Calculated properties

Compound, Symmetry, Functional, Remark, Average volume per atom [Å^3/atom]
trigonal LiSnSb, P3m1, vdW-DF-C09, doubtful: it relaxed to a cell whose proportions differ from the given one's by over 8%, 26.5